First-principles data

Compound  Symmetry  System  Functional  Remark  Result
monoclinic HfO2  P21/c  C on O's site next to Lu on Hf's site, charge +2, spin 1/2, on the O site with 3 Hf at a mean 2.08 Å, about C1 symmetry, nucleus: O with 4 Hf at 2.12 to 2.28 Å, 2.56 Å from the atom with the most spin  HSE06 hybrid DFT  -  ¹⁷O hyperfine coupling (Axx + Ayy + Azz)/3 -9.38 MHz; electron–nuclear dipolar coupling constant T for ¹⁷O (A∥ = A_iso + 2T) -2.72 MHz; ¹⁷O quadrupole coupling constant -1.12 MHz; ηQ 0.59; spin density integrated over the atom's Voronoi cell 0.021 electrons; PAW-sphere s spin population of the atom 0.001 electrons
monoclinic ZrO₂  P2₁/c, No. 14  tungsten at the zirconium position, charge +1, spin 1/2, about C1 symmetry, nucleus: O with 1 W at 1.91 Å and 2 Zr at 2.18 to 2.21 Å, 1.91 Å from the atom with the most spin  r²SCAN on HSE06 geometries  in a test radical the isotropic part was over 25% off the all-electron value  ¹⁷O hyperfine coupling (Axx + Ayy + Azz)/3 -0.58 MHz; electron–nuclear dipolar coupling constant T for ¹⁷O (A∥ = A_iso + 2T) -6.12 MHz
α-Al₂O₃  -  copper–lanthanum defect pair (Cuᵢ–La_{Al}), charge 0, spin 1/2, about C1 symmetry, nucleus: O with 3 Al at 1.78 to 1.92 Å and 1 Cu at 1.95 Å, 1.95 Å from the atom with the most spin  r²SCAN on HSE06 geometries  this charge is never the stable one; in a test radical the isotropic part was over 25% off the all-electron value  ¹⁷O hyperfine coupling (Axx + Ayy + Azz)/3 -173 MHz; electron–nuclear dipolar coupling constant T for ¹⁷O (A∥ = A_iso + 2T) -22.2 MHz